First-principles data

| crystal | space group | case | functional | remark | result |
|---|---|---|---|---|---|
| α-Al2O3 | R-3c | Cl on O's site next to a vacancy of Al | HSE06 | Cl_O–v_Al(+3) can rearrange into a lower defect; Cl_O–v_Al can rearrange into a lower defect; shallow levels aren't counted | highest charge state in which the defect is stable 3 e |
| Ca5SrO6 | C2/m, no. 12 | Li on the Sr site (Li_Sr), under the most favorable growth conditions for the defect | r2SCAN with HSE06 band edges | - | formation energy in the +2 charge state with the Fermi level at the valence band maximum 1.38 eV; formation energy in the 0 charge state with the Fermi level at the valence band maximum 1.49 eV; formation energy in the -1 charge state with the Fermi level at the valence band maximum 2.40 eV |